Calculated properties

At the DFT-PBEsol level, Lu₂GeMoO₈ in I4̄, tetragonal shows a shear modulus (Hill average) of 29.35 GPa, a Young's modulus (Hill average) of 83.03 GPa, an elastic constant C11 of 282.6 GPa, an elastic constant C12 of 140.6 GPa and an elastic constant C13 of 95.25 GPa.

According to PET-OMat-S (machine-learned potential), BaAu₄Sb in F4̄3m, cubic has a shear modulus (Hill average) of 10.75 GPa, a Young's modulus (Hill average) of 30.75 GPa, an elastic constant C11 of 87.77 GPa, an elastic constant C12 of 66.23 GPa, an elastic constant C44 of 10.74 GPa and a Poisson's ratio (Hill average) of 0.430.

At the MACE-MPA-0 (machine-learned potential) level, Bi2ScAlO6 in R3 shows a shear modulus (Hill average) of 50.65 GPa, a Young's modulus (Hill average) of 128.7 GPa, a highest zone-centre vibration of the computed cell of 649.1 cm⁻¹, an energy of mixing from BiAlO3 and BiScO3 in the R3c structure of 11.15 meV/atom, a Poisson's ratio (Hill average) of 0.271 and a longitudinal speed of sound in a polycrystal of 4.629 km/s.

At the PET-OMAD-S (machine-learned potential) level, V₂CuC in R3m, rhombohedral shows a shear modulus (Hill average) of 77.67 GPa, a Young's modulus (Hill average) of 203.3 GPa, an elastic constant C11 of 297.7 GPa, an elastic constant C12 of 111.0 GPa, an elastic constant C13 of 125.9 GPa and an elastic constant C33 of 276.5 GPa.

According to SevenNet-0 (machine-learned potential), MoNb₆In in Pm3̄, cubic has a shear modulus (Hill average) of 48.65 GPa, a Young's modulus (Hill average) of 132.4 GPa, an elastic constant C11 of 250.7 GPa, an elastic constant C12 of 112.3 GPa, an elastic constant C44 of 38.30 GPa and a Poisson's ratio (Hill average) of 0.361.

At the PET-OMat-S (machine-learned potential) level, Sr2CuAgP2 in P-6m2 shows a shear modulus (Hill average) of 36.65 GPa, a Young's modulus (Hill average) of 89.77 GPa, an elastic constant C11 of 126.6 GPa, an elastic constant C12 of 42.73 GPa, an elastic constant C13 of 23.21 GPa and an elastic constant C33 of 77.66 GPa.

According to PET-OMat-S (machine-learned potential), NaAg₄I₅ in I4/mmm, tetragonal has a shear modulus (Hill average) of 9.94 GPa, a Young's modulus (Hill average) of 26.69 GPa, an elastic constant C11 of 40.15 GPa, an elastic constant C12 of 20.48 GPa, an elastic constant C13 of 21.96 GPa and an elastic constant C33 of 45.09 GPa.

According to PET-OMat-S (machine-learned potential), VPd₂Zn in Fmmm, orthorhombic has a shear modulus (Hill average) of 66.10 GPa, a Young's modulus (Hill average) of 170.9 GPa, a highest zone-centre vibration of the computed cell of 235.3 cm⁻¹, a Poisson's ratio (Hill average) of 0.293, a longitudinal speed of sound in a polycrystal of 4.899 km/s and a transverse speed of sound in a polycrystal of 2.652 km/s.

According to DFT-PBEsol, Li₂Be₂PBi in P4mm, tetragonal has a shear modulus (Hill average) of 17.33 GPa, a Young's modulus (Hill average) of 46.63 GPa, an elastic constant C11 of 139.2 GPa, an elastic constant C12 of 4.66 GPa and an elastic constant C13 of 22.10 GPa.

According to MACE-MPA-0 (machine-learned potential), HfCo₂B₂ in I4/mmm, tetragonal has a shear modulus (Hill average) of 157.6 GPa, a Young's modulus (Hill average) of 391.7 GPa, an elastic constant C11 of 436.3 GPa, an elastic constant C12 of 180.8 GPa, an elastic constant C13 of 177.2 GPa and an elastic constant C33 of 356.1 GPa.

At the PET-OMat-S (machine-learned potential) level, TaV₂Si₆ in C222, orthorhombic shows a shear modulus (Hill average) of 126.3 GPa, a Young's modulus (Hill average) of 305.1 GPa, a Poisson's ratio (Hill average) of 0.208, a longitudinal speed of sound in a polycrystal of 7.454 km/s, a transverse speed of sound in a polycrystal of 4.526 km/s and an elastic Debye temperature of 625.1 K.

According to DFT-PBEsol, SrLi₂Te₂ in I4/mmm, tetragonal has a shear modulus (Hill average) of 13.16 GPa, a Young's modulus (Hill average) of 34.95 GPa, an elastic constant C11 of 73.77 GPa, an elastic constant C12 of 9.56 GPa and an elastic constant C13 of 17.28 GPa.

At the PET-OMAD-S (machine-learned potential) level, NbW₅Mo₂ in I4/mmm, tetragonal shows a shear modulus (Hill average) of 103.2 GPa, a Young's modulus (Hill average) of 274.5 GPa, an elastic constant C11 of 416.3 GPa, an elastic constant C12 of 195.3 GPa, an elastic constant C13 of 193.6 GPa and an elastic constant C33 of 417.4 GPa.

According to DFT (LDA), Al₂CF₂ in P3̄m1, trigonal (remark: doubtful: the cell is unstable against strain in DFT) has a shear modulus (Hill average) of 25.66 GPa, a Young's modulus (Hill average) of 69.53 GPa, an elastic constant C11 of 257.8 GPa, an elastic constant C12 of 156.9 GPa, an elastic constant C13 of 22.19 GPa and an elastic constant C33 of 56.47 GPa.

According to MACE-MPA-0 (machine-learned potential), TiVCN in P4mm, tetragonal has a shear modulus (Hill average) of 164.0 GPa, a Young's modulus (Hill average) of 408.3 GPa, an elastic constant C11 of 523.4 GPa, an elastic constant C12 of 226.7 GPa, an elastic constant C13 of 120.7 GPa and an elastic constant C33 of 445.0 GPa.

According to DFT-PBEsol, Ag2HgSnSe4 in I-42m has a shear modulus (Hill average) of 13.39 GPa, a Young's modulus (Hill average) of 37.09 GPa, an elastic constant C11 of 63.29 GPa, an elastic constant C12 of 48.40 GPa, an elastic constant C13 of 48.67 GPa and an elastic constant C33 of 63.90 GPa.